{"formula": "TaNb₅S₄O₄", "sg": "Pm", "xc": "PBE", "remark": "doubtful: the cell and its end members may not have kept one structure", "ΔE_mix vs. Pm Nb₃S₂O₂ and Pm Ta₃S₂O₂ [meV per atom]": -2.838}